Simulation summary

ordered In0.4Al0.6As (space group R3m) / PBEsol (remark: without LO-TO splitting) / highest zone-center phonon 370 cm⁻¹
GaIn2AsSb2 (space group Imm2) / PET-MAD-S 1.6 (machine-learned potential) (remark: without LO-TO splitting) / highest zone-center phonon 155 cm⁻¹
BiSbS2I2 (space group Pmn2_1), 2D slab, 2 layers / PBE+D3 / ionization energy 5.71 eV
MoO2Br2 (molybdenum dibromide dioxide) (space group Cc), 2D slab, 1 layer / vdW-DF2 / cleavage energy 0.27 J/m²
GaIn2As2Sb (11-20) (space group P3m1), 4.3 Å film / WC / calculated band gap 1.47 eV
Al2In4Te3Se3, sheet / PBE+D3(BJ) (remark: doubtful) / electron affinity 3.70 eV
TiSiO4 (titanium orthosilicate) (space group Pmn2_1), (100) face, 5.6 Å film / PBEsol / mean distance to the nearest neighbour 1.725 Å / shortest distance between two atoms 1.665 Å
tetragonal silver gallium sulfide (110), 6.1 Å film / PW91 (remark: doubtful: it includes the strain energy of another functional's geometry) / surface energy 0.37 J/m²